DFT results

Formula & Space group & Case & Method & Remark & Result \\
\hline
PdPtSi$_{2}$ & Pmn2$_{1}$, #31 & -0.5% uniaxial deformation along [100] & DFT (PBEsol) & - & volume per atom 15 Å3/atom \\
lead monoxide & - & freestanding sheet & hybrid DFT (HSE06) & - & E$_{vac}$ − E$_{VBM}$ 5.3 eV \\
B2 YRh & Pm-3m & - & DFT-LDA & - & C$_{44}$ 41.38 GPa; Voigt-Reuss-Hill Poisson ratio ν$_{VRH}$ 0.370; v$_{L}$ (polycrystal) 4.635 km/s; shear sound speed (polycrystalline) 2.105 km/s; θ$_{D}$ from the mean sound velocity 265.7 K \\
tin diiodide & - & freestanding sheet, constrained to the PbI$_{2}$ lattice & DFT-LDA & - & EA 4.5 eV \\
TiLi$_{5}$NAs$_{2}$ & P4/mmm, #123 & - & MACE-MPA-0 (machine-learned potential) & - & bulk modulus B 48 GPa \\
Cd4Zn2SSe5 & P3m1 & -1.5% biaxial strain in the (0001) plane, other dimensions held & MACE-MPA-0 (machine-learned potential) & - & strain energy E$_{s}$ 4.130 meV atom⁻¹; average in-plane normal stress (+ tensile, − compressive) -1.669 GPa \\
tungsten phosphide & P$\bar{6}$m2, #187 & - & revPBE & - & mean density of states in a window of roughly ±0.2 eV centred on E$_{F}$ 0.378 states/eV per atom; average electron speed at the Fermi level 6.871 10⁵ m/s \\
IrRu & R$\bar{3}$m, #166 & - & MACE-MPA-0 (machine-learned potential) & - & volume per atom 14 Å3/atom \\
TiSiC$_{2}$ & P3m1, #156 & (0001) plane strained biaxially by +1.2% & DFT (PBE) & - & unit-cell parameter a 3.235 angstrom; c 21.24 angstrom; crystallographic density D$_{x}$ 3.449 g/cm3; nearest-neighbor distance averaged over all atoms 1.949 angstrom; d$_{min}$(Si–first shell) 1.895 angstrom; longest Si–X distance (X = first-shell neighbor) 1.963 angstrom \\
Al$_{2}$Ga & P$\bar{3}$m1, #164 & +2.4% (0001) biaxial strain, out-of-plane dimension fixed & DFT-LDA & - & calculated band gap 0.0 eV \\
Al$_{3}$GaSc$_{2}$N$_{6}$ & Cm, #8 & - & MACE-MPA-0 (machine-learned potential) & - & shear modulus (VRH average) 126.3 GPa; Young's modulus E in the Hill approximation 316.2 GPa; Voigt-Reuss-Hill Poisson ratio ν$_{VRH}$ 0.252; v$_{L}$ (polycrystal) 9.116 km/s; shear sound speed (polycrystalline) 5.252 km/s; θ$_{D}$ from the mean sound velocity 811.1 K \\
SnZrS$_{3}$Se & P3m1, #156 & - & SevenNet-l3i5 (machine-learned potential) & doubtful: it includes the strain energy of another functional's geometry & formation energy from the elements -0.7 eV per atom \\
ordered W$_{0.5}$Mo$_{0.5}$ & Cmmm, #65 & +2% (100) biaxial strain, out-of-plane dimension fixed & DFT (PBE) & without LO-TO splitting & ω$_{max}$(Γ) 214 cm-1 \\
ordered Cd$_{0.75}$Zn$_{0.25}$Br$_{2}$ & - & freestanding sheet, constrained to the Cd$_{3}$ZnCl$_{8}$ lattice & RPBE & - & harmonic average of the effective mass of holes over crystal directions 0.640 m₀ \\
tantala & Pbam, #55 & - & DFT (PBE) & - & ΔE relative to Pmm2 15.29 meV atom⁻¹ \\
barium aluminum niobate & Fm$\bar{3}$m, #225 & - & SevenNet-0+D3(BJ) (machine-learned potential) & without LO-TO splitting & ω$_{max}$(Γ) 748 cm-1 \\